In4P2AsSb [Amm2]
functional: SevenNet-l3i5 (machine-learned potential)
formation energy: -0.19 eV/atom

PbCuEr [P63mc]
functional: MS0
remark: doubtful: it includes the strain energy of another functional's geometry
formation energy: -0.64 eV/atom

CaTi2In4 [I4/mmm]
functional: DFT-LDA
formation energy: -0.34 eV/atom

LaBaSi2 [Cmcm]
functional: TPSS
remark: doubtful: it includes the strain energy of another functional's geometry
formation energy: -0.65 eV/atom

Ba2In5Al3 [P-4m2]
functional: GGA-PBEsol
formation energy: -0.34 eV/atom

Ta2O3 [R-3]
functional: GGA-PBEsol
formation energy: -2.47 eV/atom

Ni12V2NbTa [Fmm2]
functional: SCAN+rVV10
remark: doubtful: it includes the strain energy of another functional's geometry
formation energy: -0.26 eV/atom

Cd2Si2P3As [C2]
functional: r²SCAN
formation energy: -0.26 eV/atom

SrPb4SeS4 [Imm2]
functional: PET-OMat-S (machine-learned potential)
formation energy: -0.87 eV/atom

BaSrYTaO6 [I-4]
functional: HSE
formation energy: -3.32 eV/atom

SnLu4Ge3O14 [R-3m]
functional: r²SCAN
formation energy: -2.86 eV/atom

ZnMg3Si4N8 [P1]
functional: r²SCAN
formation energy: -1.23 eV/atom